1. Ca4Ge3Mg4Si in I4mm: LDA (remark: doubtful: it includes the strain energy of another functional's geometry) excess enthalpy over a mechanical mixture of P4/nmm CaMgGe and P4/nmm CaMgSi 0.023 meV/atom
2. Ca2GeMg2Si in Imma: MS0 (remark: doubtful: it includes the strain energy of another functional's geometry) excess enthalpy over a mechanical mixture of P4/nmm CaMgGe and P4/nmm CaMgSi 0.671 meV/atom